* low-density amorphous InGaZnO₄ (4.75 g/cm³), O atom (neighbours Zn at 1.84 Å (which has 4 O), Ga at 1.92 Å (4 O), In at 2.08 Å (5 O); 3.6 Å from the defect) at interstitial H (charge -1; as H on metal; nearest metals Ga at 1.7 Å, In at 2.0 Å, In at 2.4 Å, In at 3.2 Å and Ga at 3.4 Å): LAK on r2SCAN geometries (remark: such values missed their lab check; a learned potential made the glass; usually not the lowest form at this charge) C_Q (e²qQ/h) of ¹⁷O 3.43 MHz, EFG asymmetry parameter η 0.22